First-principles data

According to RPBE//rev-vdW-DF2, SiH3Cl adsorbed on Si-terminated MnP-type RhSi(011) (axes b < a < c) precovered with 4.4 CH2CHCH2 per nm² (cell cross-section 1.58 nm^2) (remark: the same calculation in rev-vdW-DF2 missed its lab check on clean surfaces; an adsorbed state may be short-lived) has an adsorbate binding energy (negative = attractive) of 0.12 eV.
At the HSE06-D3//r²SCAN+rVV10 level, CH3COOH adsorbed on clean GaP(110) (adsorbed without dissociation, 0.80/nm²) (remark: the same calculation in r2SCAN+rVV10 missed its lab check) shows an electronic adsorption energy ΔE_ads, exothermic negative of -1.19 eV.
At the r²SCAN+rVV10 level, EtOH adsorbed on GaAs(110), with one OH on each top Ga and one H on each top As (coverage 0.74 per nm², intact) (remark: not checked against measurements; the surface is metastable, as it has a lower form) shows an electronic adsorption energy ΔE_ads, exothermic negative of -0.84 eV.
At the ωB97M-V//r²SCAN+rVV10 level, CH₄ on a GaN(0001) slab with 75% as many F as top Ga atoms (adsorbed without dissociation, 0.95/nm²) (remark: not checked against measurements; the slab has an unscreened polarization field; a bond of the surface opens) shows an electronic adsorption energy ΔE_ads, exothermic negative of -0.25 eV.
According to rev-vdW-DF2, the acetylacetonato complex Rh(acac)(CO)₂ adsorbed on the (100) face of rhodium (acac: acetylacetonate) (remark: this method missed its lab check) has an adsorbate binding energy (negative = attractive) of -4.09 eV and an E_form using solid Rh and CH₄, H₂O and H₂ gases as references of 5.64 eV.
At the optB88-vdW//rev-vdW-DF2 level, CH3 adsorbed on Si-terminated NbSi2(10-12) precovered with 7.8 CH3 per nm² (cell cross-section 1.53 nm^2) (remark: the same calculation in rev-vdW-DF2 missed its lab check on clean surfaces; the surface itself rearranges; the layer rearranges into a higher form than its reference, and a lower one may exist; may include a further rebuilding of the surface) shows an adsorbate binding energy (negative = attractive) of -1.67 eV and a coverage-induced change in adsorption energy from the clean surface (positive if weaker) of 0.81 eV.
According to ωB97M-V//r²SCAN+rVV10, Ta(NMe2)5 adsorbed on bare β-Si3N4(0001) (coverage 0.67 per nm², intact) (remark: not checked against measurements; the surface is metastable, as it has a lower form; at best metastable, as a reacted form is lower in r2SCAN+rVV10) has an electronic adsorption energy ΔE_ads, exothermic negative of -4.33 eV.
At the RPBE//rev-vdW-DF2 level, SiCl₄ on Si-terminated TaSi₂(101̄2) with 6.5 preadsorbed CH₃ per nm² (cell cross-section 1.53 nm^2) (remark: the same calculation in rev-vdW-DF2 missed its lab check on clean surfaces; the surface itself rearranges) shows an adsorbate binding energy (negative = attractive) of 0.22 eV and a coverage-induced change in adsorption energy from the clean surface (positive if weaker) of -0.01 eV.
At the rev-vdW-DF2//r²SCAN+rVV10 level, RuCp2 adsorbed on Ge(110), with one H on each top Ge atom (adsorbed without dissociation, 0.74/nm²) (remark: not checked against measurements) shows an electronic adsorption energy ΔE_ads, exothermic negative of -0.37 eV.
At the RPBE-D3//r²SCAN+rVV10 level, Cl2 adsorbed on hydroxylated wurtzite ZnO(0001), with 5.6 bridging OH per nm² (coverage 0.92 per nm², intact) (remark: not checked against measurements; partly dissociated, with a bond stretched by over 18%; the slab has an unscreened polarization field; at best metastable, as a reacted form is lower in r2SCAN+rVV10; a bond of the surface opens) shows an electronic adsorption energy ΔE_ads, exothermic negative of -0.96 eV.
According to r²SCAN+rVV10//rev-vdW-DF2, Mo(C₆H₆)(CO)₃ adsorbed on Mo(110) with a precoverage of 9.1 NH nm⁻² (cell cross-section 1.75 nm^2) (remark: the same calculation in rev-vdW-DF2 missed its lab check on clean surfaces; the layer rearranges into a lower form than its reference) has an adsorbate binding energy (negative = attractive) of -4.30 eV.
According to ωB97M-V//r²SCAN+rVV10, SiMe3(NHSiMe3) adsorbed on bare monoclinic HfO2(001) (adsorbed without dissociation, 0.95/nm²) (remark: not checked against measurements; the surface is metastable, as it has a lower form; at best metastable, as a reacted form is lower in r2SCAN+rVV10; a bond of the surface opens) has an electronic adsorption energy ΔE_ads, exothermic negative of -1.56 eV.
At the RPBE//rev-vdW-DF2 level, AlCl₃ adsorbed on Al/Ni-terminated NiAl(110) precovered with 1.2 iPr-amd per nm² (1.64 nm² cell, iPr-amd: N,N'-diisopropylacetamidinate) (remark: the same calculation in rev-vdW-DF2 missed its lab check on clean surfaces) shows an adsorbate binding energy (negative = attractive) of 0.33 eV.
According to r²SCAN+rVV10//rev-vdW-DF2, Ir(C2H4)2(acac) adsorbed on Ir(211) precovered with 1.6 acac per nm² (1.82 nm² cell, acac: acetylacetonate) (remark: the same calculation in rev-vdW-DF2 missed its lab check on clean surfaces; the layer has a lower arrangement that the search missed; the search may have missed a lower arrangement of the layer) has an adsorbate binding energy (negative = attractive) of -2.74 eV.
At the rev-vdW-DF2 level, CH₃OH on Ru(0001) with 3.1 Me-amd nm⁻² preadsorbed (1.59 nm² cell, Me-amd: N,N'-dimethylacetamidinate) (remark: this method missed its lab check on clean surfaces) shows an adsorbate binding energy (negative = attractive) of -0.29 eV.
According to rev-vdW-DF2//r²SCAN+rVV10, SiMe4 adsorbed on chlorinated rutile TiO2(110), with 2.6 terminal Cl and 2.6 bridging Cl per nm² (adsorbed without dissociation, 0.87/nm²) (remark: not checked against measurements; depends on the slab's thickness; at best metastable, as a reacted form is lower in r2SCAN+rVV10) has an electronic adsorption energy ΔE_ads, exothermic negative of -0.53 eV.